Calculated properties

formula	symmetry	system	functional	mean electron effective mass [electron masses]
S2Sb	C2/m	ε_biax = +3% in the (001) plane	GLLB-SC	0.83
MgSnN2	Cm	-	GGA-PBEsol	0.11